wurtzite GaN (space group P63mc), O on N's site next to a vacancy of Ga, charge -2, atom: O with 3 Ga at 1.89 to 1.90 Å, part of the defect
functional: r²SCAN
Bader charge of O (ground state): -1.30 e

gaseous Ru(C6H6), name: (benzene)ruthenium
functional: PBE0-D3(BJ)//ωB97X-D3(BJ)
remark: not checked against measurements
vertical ionization energy: 6.31 eV
adiabatic ionization energy: 6.27 eV
vertical electron affinity: 0.39 eV
adiabatic electron affinity: 0.45 eV
anion vertical detachment energy: 0.40 eV

8-cation-layer unsupported (010) slab of polar Pmn2_1 HfO2, indexing cell: 3.4 × 5.1 × 3.8 Å, adsorbates: none
functional: HSE06 on r²SCAN+rVV10 geometries
remark: not checked against measurements; it may have no barrier to the lower form; only metastable; the k-mesh can miss a band edge
ionisation energy (mean of both faces): 9.00 eV
electron affinity (mean of both faces): 3.17 eV
calculated band gap (counting any surface states): 5.82 eV

gas-phase dissociation Si(OH)(OEt) → Si(OEt) + OH
functional: PBE0-D3(BJ)//ωB97X-D3(BJ)
remark: not checked against measurements
bond dissociation energy at 0 K: 5.13 eV

BBB/PtSi(011), Si-terminated, axes b < a < c
functional: r²SCAN+rVV10//rev-vdW-DF2
remark: the same calculation in rev-vdW-DF2 missed its lab check
formation energy (against BH3(g) and H2(g)): -0.48 eV

amorphous InGaZnO4 with 6.9 OH groups/nm², surface In atom (bonded to 4 O, and to F of the adsorbate; 1.4 Å below the adsorbate-free surface's top heavy atom) beside intact adsorbed SiF4, coverage 0.86 × 10¹⁴ cm⁻²
functional: r²SCAN ΔSCF on r²SCAN+rVV10 geometries
remark: its lab check passed, but had no case like this; one small patch, and a learned potential made the glass; the surface is metastable, as it has a lower form; its calibration, in a metal, may not carry over; a bond of the surface opens
core-level In 3d5/2 binding energy (from the vacuum level of the adsorbate-free surface, calibrated to one measured line): 450.09 eV

ZrO2:Fe (Pca2₁, 6.25% cation-site substitution, 1.56% of O sites vacant for charge balance), σ = 0, one Zr30Fe2O63 SQS supercell, coherent polarization reversal with polar/spacer layer exchange
functional: GGA-PBEsol
remark: not checked against measurements
switching barrier: 36.7 meV per formula unit
energy of the reversed state relative to the start, with the dopants left in place: 17.8 meV per formula unit
spontaneous polarization (half the charge switched along c): 48.6 μC/cm²

reaction Ru(C6H6)(chd)* → Ru(cyclo[CCHCHCHCHCH])(chd)* + H* on Ru(0001) precovered with 7.5 NH per nm², 1.59 nm² cell, chd: 1,3-cyclohexadiene
functional: rev-vdW-DF2
remark: this method missed its lab check on clean surfaces' barriers; it binds differently on the clean surface
energy of the transition state less that on the clean surface, both relative to the gas: 1.17 eV

an O vacancy near the interface of orthorhombic Hf0.5Zr0.5O2(100) on amorphous SiO2, 4.4 Å into the amorphous SiO2 from interface 1, at a site bonded to 2 Si
functional: HISS
remark: one site in one model; not converged with the cell's size; the same calculation in HSE06 missed its lab check
transition level above valence band of orthorhombic Hf0.5Zr0.5O2 (+2/0): 4.94 eV

rutile (TiO2), oxygen vacancy (V(O)), charge +1, spin 1/2, about Cs symmetry, nucleus: O with 3 Ti at 1.75 to 2.03 Å, 2.03 Å from the atom with the most spin
functional: HSE
remark: the defect's images may have set the spin's place; its structure isn't quite that of the measured centre
net p spin on the atom (in its PAW sphere): -0.009 electrons

the reaction Ti(CH3CH(CH3)O)4(g) + Si2Cl6(g) + H2(g) → TiSi2(s) + 4 CH3C(CH3)O(g) + 6 HCl(g)
functional: ωB97M(2) with measured sublimation enthalpies and rev-vdW-DF2's formation energy of the solid
remark: the same calculation in ωB97M-V missed its lab check
reaction enthalpy at 298 K: 8.94 eV

EtCOOH adsorbed on amorphous Si2N2O with 1.7 NH2, 3.4 OH and 3.4 NH per nm², adsorbed without dissociation, 0.85/nm²
functional: r²SCAN+rVV10
remark: one small patch, and a learned potential made the glass; the surface is metastable, as it has a lower form
deformation energy of the surface: 0.22 eV
deformation energy of the adsorbate: 0.09 eV
interaction energy of the deformed adsorbate and surface: -1.30 eV
nonlocal dispersion term of the adsorption energy: -0.31 eV

clean Pt(111), reaction Hf(NMe2)4 → C8H23HfN4* + H* (by C-H scission; Hf(NMe2)4 = tetrakis(dimethylamido)hafnium) at a full inhibitor layer of (dimethylamino)trimethylsilane (bound by SiMe3(NMe2) → SiC5H14N* + ½ H2; 1.8 per nm²), less one molecule per cell,, surface cell area 1.67 nm², p = 10 Pa
functional: transition-state theory on optB88-vdW//r²SCAN+rVV10
remark: not checked against measurements; with estimated vibrations
Arrhenius activation energy of the reaction from the adsorbed state (250 °C): 0.72 eV
log10 of the rate constant of the reaction from the adsorbed state in s⁻¹ (250 °C): 6.2
log10 of the reverse rate constant in s⁻¹ (250 °C): 6.1
log10 of the reaction probability per collision (250 °C): 0.0

Si(001)/SiO2 interface, Si dangling bond (backed by three Si, a model of the Pb1 centre) with Sb in place of the Si near the interface, depth in Si = 0.7 Å, relative to interface 2
functional: r²SCAN
remark: one site in one model; not checked against measurements
passivation reaction energy (negative if exothermic) exchanging atoms with rhombohedral Sb and Si (Fermi level at mid-gap of Si): -1.03 eV

gaseous Ga(O)Me, name: methyloxogallium
functional: binary-encounter-Bethe (BEB) theory on Hartree-Fock orbitals with an ωB97M-V threshold
remark: not checked against measurements
total electron-impact ionization cross section at 70 eV: 7.71 Å²
total electron-impact ionization cross section at 100 eV: 7.65 Å²
total electron-impact ionization cross section at 200 eV: 6.37 Å²
total electron-impact ionization cross section at 500 eV: 4.01 Å²
total electron-impact ionization cross section at 1000 eV: 2.53 Å²

α-cristobalite SiO2(101) surface with 4.9 single silanol groups per nm², N atom (in C8H20MoN3; bonded to C and Mo; accepting an H bond from O; one of 2 alike) of the adsorbed product of the step O-Mo(NtBu)2(NMe2)* + NH3 → O-Mo(NtBu)2(NH2)* + HNMe2 (earlier: Mo(NtBu)2(NMe2)2 binds at O-H and loses NMe2 as HNMe2), coverage 0.61 × 10¹⁴ cm⁻²
functional: r²SCAN on r²SCAN+rVV10 geometries
remark: the product may have lower forms
Bader charge of N (ground state): -1.13 e
Bader charge of N (with the core hole, counting its charge): -1.05 e
adsorbate's gain of Bader electrons with the core hole (which overstates the charge transfer): 0.19
range of the initial-state N 1s shifts over the like atoms (highest less lowest): 0.35 eV

scandium-doped wurtzite GaN (33.3% of cation sites), (0001) film, -2% epitaxial strain, one Ga32Sc16N48 SQS supercell
functional: r²SCAN+rVV10
mean Bader charge of Ga: 1.65 e
mean Bader charge of Sc: 1.88 e
mean Bader charge of N: -1.72 e

otherwise clean Si(001)-2×1, with one As atom as the first atom's partner in its dimer, reaction Cl* + H* → HCl(g) (recombinative desorption) at neighbouring atoms of two dimers in one row (Si-Cl and Si-H), 2.36 nm² cell
functional: r²SCAN+rVV10
remark: the saddle may be that of another motion
Cl-H distance at the transition state (a bond that the reaction forms): 1.29 Å
Si-H distance at the transition state (a bond that the reaction breaks): 4.17 Å
Si-Cl distance at the transition state (a bond that the reaction breaks): 2.77 Å
lower bound on the transition state's imaginary frequency: 101 cm-1

the gas-phase dissociative ionization e⁻ + BMe(NEtMe) → B(NEtMe) + CH3⁺ + 2 e⁻
functional: PBE0-D3(BJ)//ωB97X-D3(BJ)
remark: not checked against measurements
thermochemical threshold energy at 0 K: 13.14 eV

gas-phase dissociative electron attachment e⁻ + PtMe3(OH) → PtMe2(OH) + CH3⁻
functional: B2GP-PLYP-D3(BJ)//ωB97X-D3(BJ)
remark: not checked against measurements
thermochemical threshold energy at 0 K: 2.24 eV

the gas-phase reaction W(OMe)5 → WH(OMe)4 + HCHO
functional: PBE0-D3(BJ)
remark: not checked against measurements
reaction enthalpy at 298 K: 200.5 kJ/mol
reaction entropy at 298 K and 1 bar: 160 J/(mol K)

the product complex of the gas-phase reaction CoCp(CO)2 + C6H5OH → Co(OC6H5)(CO)2 + CpH, singlet; second reactant: a molecular model of a phenolic hydroxyl; surface modeled: an oxidised carbon mask, or a resist
functional: ωB97X-D3(BJ)
Co-C distance (bond that the reaction breaks): 2.03 Å
Co-C Mayer bond order (bond that the reaction breaks): 2.54
H-O distance (bond that the reaction breaks): 2.30 Å
H-O Mayer bond order (bond that the reaction breaks): 0.02
Co-O distance (bond that the reaction forms): 1.97 Å
Co-O Mayer bond order (bond that the reaction forms): 0.60

vacant Ta site in amorphous Ta50N32O18, averaged over the different sites
functional: r²SCAN
remark: not checked against measurements; a learned potential made the glass; sites were chosen for an easy hop of the host's atom
barrier for a neighbouring Ta atom to hop in: 1.49 eV

Al (space group Fm-3m), F migration by the interstitial mechanism
functional: RPBE + harmonic transition-state theory on rescaled r²SCAN geometries and vibrations
remark: not checked against measurements; most of the impurity would be trapped at vacancies, so a measured diffusivity would be lower
log10 of the diffusivity in m²/s (100 °C): -13.1
log10 of the diffusivity in m²/s (400 °C): -10.3
log10 of the diffusivity in m²/s (800 °C): -9.0
activation energy of diffusion (Arrhenius slope at 400 °C): 0.47 eV
log10 of the diffusion prefactor D0 in m²/s (400 °C): -6.8